First-principles data

MVS gives the (010) monoclinic SnSi8C surface [Cm] (5.6 Å thick film) a calculated VBM–CBM gap of 0.00 eV.
PBEsol gives the (010) orthorhombic Mn2HfWO8 surface [Cmmm] (3.5 Å thick film) (remark: not the ground state) a surface energy of 0.47 J/m2.
r2SCAN predicts that In substituting for Pd in PdAl5 [I4/mcm] (1 in 8) (remark: doubtful) has an energy of substitution of 3.97 eV.
MS-B86bl predicts that titanium-site manganese (MnTi) (3-fold site) in rhombohedral Ti8C5 [R-3m] (substituted fraction x = 1/16) (remark: doubtful: it includes the strain energy of another functional's geometry) has an energy of substitution of 1.19 eV.
PBEsol predicts that the (100) surface of Ni3Al2 [Fdd2] (4.2 Å film) has a surface energy of 2.12 J/m2.
N12 predicts that the (010) monoclinic SrZn2F6 surface [C2/m] (8.0 Å thick film) has an E_vac − E_VBM of 7.72 eV.
HSE06 gives the (10-10) hexagonal Au2Cu surface [P-62m] (6.5 Å thick film) an electron work function of 4.93 eV.
LDA predicts that the (11-20) surface of MgLaCu2Ga2 [P-3m1] (8.5 Å film) (remark: doubtful: it includes the strain energy of another functional's geometry) has a surface energy of 1.32 J/m2.
MS-PBEl gives monoclinic Co4Ni [C2/m] a magnetization M of 1.56 μ_B/atom.
HSE06 predicts that orthorhombic Mg2AgGaSe2S2 [Fmm2] has a calculated density of 3.905 g/cm³, a mean nearest-neighbor separation of 2.400 Å, a cell length a of 8.294 Å, a lattice parameter b of 8.309 Å, a lattice constant c of 11.06 Å and a mean S–neighbor distance (4 nearest neighbors) of 2.452 Å.
PBEsol predicts that germanium-site arsenic (AsGe) in tetragonal Mn2CoGe [P4/mmm] (substituted fraction x = 1/8) has a N(E) within ~0.4 eV of EF of 0.895 states/eV per atom, a spin polarisation near the Fermi level of -10.97 %, a total spin moment per cell of 40.13 Bohr magnetons and a maximum atom-resolved spin moment of 2.198 Bohr magnetons.
MACE-MPA-0 (machine-learned potential) predicts that a neutral lanthanum antisite on the manganese site (LaMn) in rhombohedral La2MnIr3 [R-3m] (24 atoms per supercell, pure elements as reference) has a formation energy E_f of 1.34 eV.
r2SCAN gives monoclinic Pt7Ag5 [C2/m] a minimum interatomic distance of 2.734 Å.
MACE-MPA-0 (machine-learned potential) gives MgCd3S2Se2 [R3m] an atomic volume of 27.4 Å³ per atom.
PBEsol+DMFT gives the (001) monoclinic Nb2O2F3 surface [C2/c] (8.1 Å thick film) a largest screened d-shell local moment in the paramagnetic phase of 0.437 Bohr magnetons, a largest instantaneous d-shell magnetic moment of 1.440 Bohr magnetons and a mass enhancement m*/m of 1.402.
SevenNet-0 (machine-learned potential) predicts that a neutral magnesium antisite on the lithium site (MgLi) in cubic LiMgPtSb [F-43m] (32 atoms per supercell, pure elements as reference) has a formation energy E_f of 0.82 eV.
vdW-DF-cx predicts that tetragonal SrPdSb [I41md] has a N(E) within ~0.4 eV of EF of 0.450 states/eV per atom.
r2SCAN+SOC predicts that the (010) orthorhombic Ti2NbMo3 surface [Amm2] (4.4 Å thick film) has an electron work function of 4.33 eV.
HSE06 gives the (110) tetragonal CoPt4Ni surface [P4/mmm] (7.7 Å thick film) a N(E) within ~0.2 eV of EF of 0.338 states/eV per atom, a spin polarisation near the Fermi level of 1.30 % and a maximum atom-resolved spin moment of 2.540 Bohr magnetons.
r2SCAN gives a neutral oxygen monovacancy (VO) in cubic Ti6Al2O [Fm-3m] (36-atom host supercell) a mean outward relaxation of the nearest neighbours around the defect of -0.036 Å and a largest host-atom relaxation distance of 0.036 Å.
mBJ predicts that a neutral Ge interstitial in GeSi3 [Cmcm] (under +2.4% of biaxial strain in the (010) plane, 32-atom cell) has a calculated width of the largest electronic gap close to EF of 0.275 eV and a calculated E_LUMO − E_HOMO of 0.275 eV.
PBEsol predicts that a (100)-oriented film of CuAl8 (thickness ≈ 8 Å, indexed as {110} in the underlying cubic cell, Ti substituted for the outermost Al) has a mean nearest-neighbor separation of 2.577 Å, an out-of-plane distance between the outermost atoms of 6.929 Å and a nearest-neighbour distance from a substitution site to the rest of the slab of 2.653 Å.
PBEsol predicts that Co2AgS4 [I41/amd] has a N(E) within ~0.4 eV of EF of 0.529 states/eV per atom.
r2SCAN gives tetragonal NbRu a calculated VBM–CBM gap of 0.00 eV.
r2SCAN gives nitrogen-site oxygen (ON) (next to 2 Hf and 4 Ti) in orthorhombic HfTi7C2N2 [Pmm2] (substituted fraction x = 1/6) a N(E) within ~0.4 eV of EF of 0.522 states/eV per atom.
PBEsol predicts that orthorhombic CoNi5PdSb [I212121] has a magnetization M of 0.50 μ_B/atom.
EAM (force field) gives the (110) orthorhombic Co4PdNi surface [Amm2] (4.3 Å thick film) a surface energy of 2.06 J/m2.
MACE-MPA-0 (machine-learned potential) gives a neutral titanium monovacancy (VTi) in orthorhombic TiSn2 [Fddd] (36-atom cell, Ti-rich growth conditions) a formation energy E_f of 1.67 eV.
r2SCAN predicts that Sb substituting for S (site 4 of 5) in Cd2Zn5S5Se2 [R3m] (1 in 15) has an energy of substitution of 3.23 eV.
SOGGA11 gives a neutral Ca vacancy in CaNi4Sb2 [P42/mnm] (28-atom cell, from the pure elements) (remark: doubtful: it includes the strain energy of another functional's geometry) a formation energy E_f of 1.89 eV.
HSE06+D3 gives a freestanding sheet of monoclinic InBr3 [C2/m] (N = 2 layers) an energy of cleavage of 0.13 J/m2.
HSE06 predicts that silicon-site ruthenium (RuSi) in K2NiF4-type Ca2SiO4 [I4/mmm] (substituted fraction x = 1/5) has a calculated width of the largest electronic gap close to EF of 2.039 eV, a calculated E_LUMO − E_HOMO of 1.992 eV, a total spin moment per cell of 2 Bohr magnetons and a maximum atom-resolved spin moment of 1.230 Bohr magnetons.